First-principles data

Ti4C3O [R-3m], neutral N interstitial, 32-atom cell, from the pure elements
functional: MACE-MPA-0 (machine-learned potential)
defect formation energy: 1.7 eV

monoclinic Sc4CN [P2/m], neutral V(C) center, 24-atom supercell, elemental reference states
functional: DFT-HSE06
remark: doubtful: it includes the strain energy of another functional's geometry
defect formation energy: 2.3 eV

trigonal ZrPt2Se4Te2 [P3m1], neutral V(Zr) center, 36-atom supercell, elemental reference states
functional: r2SCAN+D3(BJ)
defect formation energy: 5.1 eV

AgIn4SbSe8 [R3m], neutral Se vacancy (next to 3 In and 1 Sb), 28-atom cell, from the pure elements
functional: N12
remark: doubtful: it includes the strain energy of another functional's geometry
defect formation energy: 0.9 eV